Simulation summary

With r²SCAN, we obtain for CsTlBeF4 (P21/m) an electron band mass of 0.70 m₀.

Calculations on CsInP2S7 (C2) with r2SCAN+rVV10 yield an electron band mass of 1.80 m₀.

Calculations on Ag5ScF8 (C2) with r²SCAN yield an electron band mass of 0.54 m₀.

Calculations on CaCrF6 (Fm-3m) with r2SCAN+U yield an electron band mass of 8.80 m₀.

Calculations on MgI2 (R-3m) with r2SCAN+rVV10 yield an electron band mass of 0.43 m₀.

With r2SCAN+U, we obtain for Ba3Fe2Ta6O21 (C2/c) an electron band mass of 3.50 m₀.

Calculations on BaAl2Se4 (Cccm) with r2SCAN+rVV10 yield an electron band mass of 0.56 m₀.

With r2SCAN+rVV10, we obtain for C16H16HgN2O8S2 (P-1) an electron band mass of 3.10 m₀.

Calculations on Cs5BrCl4 (I4/m) with r2SCAN+rVV10 yield an electron band mass of 0.41 m₀.

With r2SCAN+U+rVV10, we obtain for CoSbO2I (P21/m) an electron band mass of 7.10 m₀.

With r²SCAN, we obtain for KNaCmF6 (P-3) an electron band mass of 9.60 m₀.

Calculations on MnGeF4 (C2/c) with r2SCAN+U yield an electron band mass of 1.60 m₀.

Calculations on RbGeVBr6 (P312) with r2SCAN+U+rVV10 yield an electron band mass of 4.90 m₀.

With r²SCAN, we obtain for Sr2GaRuO6 (Fm-3m) an electron band mass of 1.40 m₀.

Calculations on Cs2BaCeO4 (P2/m) with r²SCAN yield an electron band mass of 39.00 m₀.

Calculations on Y3AlSe6 (Cmc21) with r2SCAN+rVV10 yield an electron band mass of 0.67 m₀.

Calculations on Cr2NiB2 (Immm) with r²SCAN yield an electron band mass of 2.20 m₀.

Calculations on BaS2 (Immm) with r2SCAN+rVV10 yield an electron band mass of 0.39 m₀.

Calculations on CaInF5 (C2/c) with r²SCAN yield an electron band mass of 0.66 m₀.

Calculations on Ba2SrGa2As4 (C2/m) with r2SCAN+rVV10 yield an electron band mass of 0.28 m₀.

With r2SCAN+rVV10, we obtain for C18H14Te (C2/c) an electron band mass of 3.90 m₀.

Calculations on Gd3RuO7 (Cmcm) with r²SCAN yield an electron band mass of 8.10 m₀.

With r2SCAN+rVV10, we obtain for Ag2TeSe2S (Cmc2_1) an electron band mass of 1.10 m₀.

Calculations on MoP2O7 (C2/c) with r2SCAN+U yield an electron band mass of 12.00 m₀.